Simulation summary

InGaI6 [C2] by rVV10 -> incompressibility 16 GPa
TaIrSi [F-43m] by DFT (PBEsol) -> incompressibility 230 GPa
Zn8SeTe7 [P-42m] by Stillinger-Weber (force field) -> incompressibility 57 GPa
Ir4S3OCl4 [P3m1] by rVV10 -> incompressibility 45 GPa
HfTi2MoN4 [P3m1] by DFT (PBEsol) -> incompressibility 301 GPa
Li2InAlSeS3 [P1] by DFT (PBEsol) -> incompressibility 41 GPa
SrMgCu2 [R-3m] by HSE06 hybrid DFT -> incompressibility 37 GPa
Ti2TaW5 [C2/m] by EAM (force field) -> incompressibility 222 GPa